Computed values

compound & system & method & remark & activation barrier from the adsorbed reactant [eV] \\
\hline
reaction MoHCp2* → MoCp2* + H* on Si-terminated hexagonal MoSi2(10-11) & - & rev-vdW-DF2 & this method missed its lab check; the surface itself rearranges & 0.31 \\
the reaction Mo((CH3)3CN)2Cl2* → Mo(CH3C(CH2)(CH3)N)((CH3)3CN)Cl2* + H* on Mo(110) precovered with 14.3 Zn per nm² & 1.75 nm² cell & rev-vdW-DF2 & this method missed its lab check on clean surfaces' barriers; an adsorbed state may be short-lived & 1.73 \\
iodine transfer from SiI$_{2}$CH$_{3}$* to the Sc/Si-terminated ScSi(010) surface (c < a < b axis convention) to give SiICH$_{3}$* and I* & - & rev-vdW-DF2 & this method missed its lab check; further bonds break past the saddle; the top lies below the separated reactants or products & 0.05 \\
cyclo[CCCHCHCH]* → CCHCHCHC* on Rh(100) & - & RPBE//rev-vdW-DF2 & - & 0.69 \\
the reaction AlH3(N(CH3)3)* → AlH3* + N(CH3)3* on Ru(0001) precovered with 9.8 O per nm² & 1.02 nm² cell & optB88-vdW//rev-vdW-DF2 & the same calculation in rev-vdW-DF2 missed its lab check on clean surfaces' barriers; it may split as it lands; the barrier may be too high, as the path starts above the reactants' lowest state & 1.53 \\
reaction Ni(EtCp)2* → Ni(cyclo[C(CHCH3)CHCHCHCH])(EtCp)* + H* on Ni/Si-terminated NiSi(111) precovered with 7.8 Ni per nm² & simulation cell of 1.54 nm² in the surface plane & RPBE//rev-vdW-DF2 & an adsorbate's ring lies on the surface, and has nearly left its metal & 0.46 \\
surface reaction Si$_{2}$H$_{6}$_ad → SiH$_{3}$SiH$_{2}$_ad + H_ad on Si-terminated TaSi$_{2}$(10$\bar{1}$2) in the presence of 15.7 coadsorbed F per nm² & simulation cell of 1.53 nm² in the surface plane & r2SCAN+rVV10//rev-vdW-DF2 & the same calculation in rev-vdW-DF2 missed its lab check on clean surfaces' barriers; the surface itself rearranges; the layer rearranges into a lower form than its reference; it may split as it lands; the layer has a lower arrangement that the search missed; counts from the reactant's rearranged layer; the search may have missed a lower arrangement of the layer; may include a further rebuilding of the surface & 0.80 \\
cleavage of RuH$_{2}$(PF$_{3}$)$_{4}$* into RuH(PF$_{3}$)$_{4}$* + H* on a RuAl(100) slab terminated by Al and pre-covered by 4.3 C$_{2}$H$_{5}$ per nm² & simulation cell of 1.61 nm² in the surface plane & r2SCAN+rVV10//rev-vdW-DF2 & the same calculation in rev-vdW-DF2 missed its lab check on clean surfaces' barriers; an adsorbed state may be short-lived; only a state on top of the layer, and a chemisorbed one may have been missed; the program warned about an electronic state & 1.25 \\